Calculated properties

Within DFT-r2SCAN, hexagonal RbTlSc2S4 [#187] is found to have an incompressibility of 54 GPa.
cubic MnPtCoGe [#216] was studied in DFT-r2SCAN (remark: doubtful: the cell is unstable against strain in DFT), where its incompressibility equals 177 GPa.
rhombohedral InTlCl6 [#148] was studied in DFT-PBEsol, where its incompressibility equals 25 GPa.
Within SevenNet-0+D3(BJ) (machine-learned potential), tetragonal HfGeN2O [#107] is found to have an incompressibility of 142 GPa.
Within PET-OMat-S (machine-learned potential), hexagonal Mg3InN3 [#194] is found to have an incompressibility of 86 GPa.
Within PET-OMat-S (machine-learned potential), TiCo2 [C2/m] is found to have an incompressibility of 171 GPa.
orthorhombic NbMo2Ge2Si4 [#42] was studied in DFT-r2SCAN, where its incompressibility equals 190 GPa.
tetragonal Hf8Ta [#139] was studied in MACE-MPA-0 (machine-learned potential), where its incompressibility equals 120 GPa.
Within PET-MAD-S 1.6 (machine-learned potential), MgZnLa2Al2 [Immm] is found to have an incompressibility of 51 GPa.
trigonal Ni7SnAl4 [#164] was studied in DFT-r2SCAN, where its incompressibility equals 167 GPa.
CdZn4SSe4 [I-4m2] was studied in PET-OMat-S (machine-learned potential), where its incompressibility equals 55 GPa.
Within DFT-r2SCAN, cubic TiAgZn2 [#225] is found to have an incompressibility of 119 GPa.
Within DFT-r2SCAN, rhombohedral BaIn2SnO6 [#148] is found to have an incompressibility of 92 GPa.
orthorhombic NiPtSi2 [#26] (on the lattice of IrPtSi2) was studied in SevenNet-l3i5 (machine-learned potential), where its incompressibility equals 114 GPa.
Within DFT-PBEsol, tetragonal ZrNbCoSi2 [#119] is found to have an incompressibility of 168 GPa.
Bi2YS4Cl [C2/m] was studied in DFT-r2SCAN, where its incompressibility equals 38 GPa.
Experiment gives UAsSe (P4/nmm) a bulk modulus of 99 GPa. Within DFT-r2SCAN, tetragonal UAsSe [#129] is found to have an incompressibility of 83 GPa.
Within PET-OMat-S (machine-learned potential), tetragonal Mn8FeCoZn2 [#139] (remark: not the ground state) is found to have an incompressibility of 108 GPa.
trigonal In2Al4PSb5 [#156] was studied in PET-MAD-S 1.6 (machine-learned potential), where its incompressibility equals 52 GPa.
rhombohedral SnSiO3 [#160] was studied in BLYP+D3(BJ) (remark: doubtful), where its incompressibility equals 202 GPa.
cubic PdIn [#221] was studied in DFT-PBEsol, where its incompressibility equals 137 GPa.
Sn5S2Te3 [R-3m] was studied in PET-OMAD-S (machine-learned potential), where its incompressibility equals 50 GPa.
Within DFT-PBEsol, B2AsBi [R3m] is found to have an incompressibility of 103 GPa.
trigonal BaY2Se3 [#164] (P-3m1 order) was studied in SevenNet-0 (machine-learned potential), where its incompressibility equals 54 GPa.